Calculated properties

Ge on C's site next to S on C's site in C in Fd-3m (charge -1, spin 1/2, about Cs symmetry, nucleus: S with 3 C at 1.71 to 1.97 Å and 1 Ge at 1.98 Å, part of the defect, 1.97 Å from the atom with the most spin) was studied in r2SCAN on HSE06 geometries, where its ³³S quadrupolar coupling constant CQ equals -18.0 MHz and its ∫(ρ↑ − ρ↓) dV over the atom's Voronoi cell equals 0.256 electrons.

The indium-sulfur pair (In_Ga–S_O) in β-gallium oxide (charge +1, spin 1/2, on the O site with 3 Ga at a mean 1.91 Å and the Ga site with 6 O at a mean 2.00 Å, about C1 symmetry, nucleus: S with 2 Ga at 2.23 to 2.34 Å, 1 O at 2.39 Å and 1 In at 2.53 Å, part of the defect and with the most spin) was studied in DD-PBE0 on HSE06 geometries (remark: this charge is never the stable one), where its ³³S quadrupolar coupling constant CQ equals -29.4 MHz and its ∫(ρ↑ − ρ↓) dV over the atom's Voronoi cell equals 0.476 electrons.

Within PBEsol on HSE06 geometries, In on Si's site next to S on Si's site in diamond cubic Si in Fd-3m (charge 0, spin 1/2, about C3v symmetry, nucleus: S with 3 Si at 2.38 to 2.39 Å and 1 In at 2.69 Å, part of the defect, 2.38 Å from the atom with the most spin) (remark: probably depends on the cell's size) is found to have a ³³S quadrupolar coupling constant CQ of 14.7 MHz and a ∫(ρ↑ − ρ↓) dV over the atom's Voronoi cell of 0.044 electrons.

The sulfur-copper pair (S_O–Cu_i) in monoclinic hafnium oxide in #14 (charge 0, spin 1/2, on the O site with 3 Hf at a mean 2.08 Å, about C1 symmetry, nucleus: S with 1 Cu at 2.20 Å and 3 Hf at 2.42 to 2.54 Å, part of the defect, 2.2 Å from the atom with the most spin) was studied in DD-PBE0 on HSE06 geometries (remark: this charge is never the stable one), where its ³³S quadrupolar coupling constant CQ equals -11.6 MHz and its ∫(ρ↑ − ρ↓) dV over the atom's Voronoi cell equals 0.006 electrons.